Simulation summary

## orthorhombic In2Ga2SeTe3 in Fmm2, (100) plane strained biaxially by +3%
DFT-r2SCAN results
electron band mass: 0.21 m₀

## trigonal Al2AsSb in P3m1
WC results
electron band mass: 0.10 m₀

## monoclinic SnSi3O8 in C2/m
DFT-r2SCAN results
electron band mass: 0.39 m₀

## orthorhombic GeSi5 in Pmma, -0.8% [010] uniaxial strain
DFT-PBEsol results
remark: doubtful
electron band mass: 0.26 m₀

## monoclinic Ge2SiN4 in Cc, (100) plane strained biaxially by +3%
DFT (LDA) results
electron band mass: 0.29 m₀

## cubic Cd4TeS3 in P-43m, +0.8% [111] uniaxial strain
DFT (LDA) results
electron band mass: 0.07 m₀

## orthorhombic CsPbBr2I in Amm2, +3% [100] uniaxial strain
DFT-PBE results
electron band mass: 0.20 m₀

## tetragonal KMgYN2 in P-4m2
TPSS results
electron band mass: 0.32 m₀